According to r²SCAN, the HfRh4Zn3 (001) surface in P4/mmm, tetragonal (2 Rh termination above HfZn) has a work function of 4.18 eV.